{"formula": "CaLa3Pd12", "sg": "P4/mmm", "case": "neutral B interstitial, 32-atom simulation cell, with respect to the elemental phases", "xc": "r2SCAN meta-GGA", "defect formation energy [eV]": -1.14}
{"formula": "MgAu5Cu4", "sg": "P4/mmm", "case": "neutral vacant Cu site (next to 8 Au and 6 Cu), 40-atom simulation cell, with respect to the elemental phases", "xc": "DFT (PBEsol)", "defect formation energy [eV]": 0.66}
{"formula": "Au2BrI", "sg": "Cmme", "case": "neutral I on the Br site, 32-atom simulation cell, with respect to the elemental phases", "xc": "r2SCAN+D3(BJ)+SOC", "remark": "doubtful: it includes the strain energy of another functional's geometry", "defect formation energy [eV]": 0.07}
{"formula": "Ti3Rh2In3", "sg": "P-62m", "case": "neutral In on the Ti site, 24-atom simulation cell, with respect to the elemental phases", "xc": "r2SCAN+SOC", "defect formation energy [eV]": 1.35}
{"formula": "Sr3In8Sn3", "sg": "C2/m", "case": "neutral vacant Sn site (12-fold site), 28-atom simulation cell, with respect to the elemental phases", "xc": "r2SCAN meta-GGA", "remark": "doubtful: it includes the strain energy of another functional's geometry", "defect formation energy [eV]": 0.21}
{"formula": "magnesium hafnate", "sg": "R-3", "case": "neutral Hf on the Mg site, 40-atom simulation cell, with respect to the elemental phases", "xc": "DFT (PBEsol)", "defect formation energy [eV]": 2.20}
{"formula": "KTi2F7", "sg": "Cmmm", "case": "neutral vacant F site (site 1 of 3), 30-atom simulation cell, with respect to the elemental phases", "xc": "DFT (PBEsol)", "defect formation energy [eV]": 5.38}
{"formula": "MoAs", "sg": "P3m1", "case": "neutral As interstitial, 36-atom cell, As-rich", "xc": "PET-OMAD-S (machine-learned potential)", "defect formation energy [eV]": 5.29}